DFT results

RhMg2P (Fm-3m, No. 225)
functional: r2SCAN meta-GGA
magnetic moment: 0.0 μB/atom

Hg4RhLi3 (Im-3m, No. 229)
functional: r2SCAN meta-GGA
magnetic moment: 0.0 μB/atom